Simulation summary

MnP-type NiSi(010) / C11b MoSi2(110) junction, bottom-to-top order, 5:8 surface-cell match, maximum strain 2.4%, 2° twist between close-packed rows of successive crystals by r2SCAN + Landauer transport (remark: this method missed its lab check on sharp joins of pure metals; an idealized interface; sensitive to the cell, as the crystal has few channels; a lower structure may exist) -> specific resistance (resistance × area) 14.3 fΩ m², ⟨R⟩ for electrons incident from the bottom NiSi 90.9 %, mean electron reflection probability, upper MoSi$_{2}$ side 54.8 %, Landauer G/A 0.05090 ×10¹⁵ S/m²
an adlayer of acac on Al/Sc-terminated Al3Sc(111), 1.16 nm² cell, acac: acetylacetonate by RPBE//rev-vdW-DF2 (remark: not checked against measurements; the surface itself rearranges) -> ΔE$_{f}$ per adsorbate at θ = 3.4 nm⁻² (ref. CH$_{4}$(g), H$_{2}$O(g), H$_{2}$(g)) 5.85 eV
amorphous SiO$_{2}$ surface with an OH density of 4.1 nm⁻², etch step (*O)Si(OH)3 + H2O(g) → *OH + Si(OH)4(g) (H2O breaking the last Si-O back bond, with a neighbouring group of the surface as the proton's relay; once the site has reacted with 1 H2O), Si site with initial Si–O bond lengths of 1.61, 1.62, 1.63 and 1.64 Å, cell area 1.45 nm² by RPBE//r2SCAN+rVV10 (remark: not checked against measurements; one patch of a glass that a learned potential made; one site of one small amorphous model; the surface is metastable, as it has a lower form) -> adsorption energy E$_{ads}$ prior to reaction, with negative values for exothermic adsorption -0.21 eV, energy of reaction between the separated reactants and the separated products -0.24 eV, best-site net reaction energy including product desorption, relative to the separated reactants -0.26 eV, energy of the adsorbed product state with respect to the separated reactants -0.56 eV, energy change on desorption of the gaseous product 0.32 eV
ZB InP, pair made of a Si atom occupying an In lattice site and an In monovacancy, charge -2, Cs symmetry, local vibrational mode: the highest of 6 found about its light atoms, mainly a stretch of P-Si by RPBE at r2SCAN's lattice (remark: further local modes may be missing) -> harmonic mode frequency ω (64-site supercell, Brillouin zone sampled at one point) 444 cm^-1
Si-terminated Mo$_{3}$Si(110) with one Mo atom 4.1 Å below the surface replaced by In by RPBE on rescaled rev-vdW-DF2 geometries (remark: the same calculation in rev-vdW-DF2 missed its lab check on pure metals) -> substitution energy of In for Mo (In referenced to gas-phase InH$_{3}$ minus 3/2 H$_{2}$, Mo to solid Mo) 1.22 eV
dissociative electron attachment to gas-phase SiClBr$_{2}$I yielding Cl⁻ and SiBr$_{2}$I by ωB97M-V//ωB97X-D3(BJ) (remark: not checked against measurements) -> 0 K thermochemical limit for the reaction 0.91 eV
MeCpH adsorbed on Pt(111), MeCpH: 1-methylcyclopentadiene by detailed balance with unit sticking on r2SCAN+rVV10//rev-vdW-DF2 (remark: the same calculation in rev-vdW-DF2 missed its lab check on binding energies) -> log10 of the thermal desorption rate constant k$_{des}$ in s⁻¹ at 200 °C -11.1, log10 of the thermal desorption rate constant k$_{des}$ in s⁻¹ at 300 °C -5.8, log10 of the thermal desorption rate constant k$_{des}$ in s⁻¹ at 400 °C -2.1
monoclinic HfO2 (space group P21/c), Ag on Hf's site, net spin 1 μB at charge +2 and 0 μB at charge +1, in a metastable form at charge +1 by DD-r2SCAN -> total mass-weighted distortion ΔQ (+2/+1) 3.13 amu^½ Å, largest shift in atomic position between the relaxed +2 and +1 charge states 0.13 angstrom
a Si vacancy near the interface of SiO2 on Si(110), 1.0 Å into the Si from interface 1, at a site bonded to 1 O + 3 Si by HISS (remark: one site in one model; includes a wider rearrangement of the stack; the same calculation in HSE06 missed its lab check) -> U_eff (q = 0) 0.90 eV, U_eff (q = -1) 0.64 eV
hafnium-doped β-Ga$_{2}$O$_{3}$ (C2/m) at a doping level of 6.3×10²⁰ cm⁻³ (1.67% of the gallium sites), ordered array of neutral impurities, 6 nearest-neighbor O, pure host's r2SCAN lattice, spin-orbit coupling neglected by r²SCAN (remark: not checked against measurements) -> no. of mobile electrons per dopant atom 1
unsupported 8-cation-layer Hf$_{0.5}$Zr$_{0.5}$O$_{2}$ (011) slab cleaved from the monoclinic P21/c phase, alternating Hf/Zr planes, (1×2) surface cell, no adsorbates by r2SCAN+rVV10 (remark: not checked against measurements; the k-mesh can miss a band edge) -> E$_{vac}$ − E$_{CBM}$(bulk) averaged over both faces 2.05 eV
AlRh (space group Pm-3m, no. 221), freestanding (110) thin film (t = 0.63 nm), 3-layer slab by r²SCAN (remark: this method missed its lab check on elements' work functions) -> work function 4.81 eV